First-principles data

* In2AlNSb2 in F222: DFT-r2SCAN (remark: doubtful: it includes the strain energy of another functional's geometry) E_f 0.32 eV/atom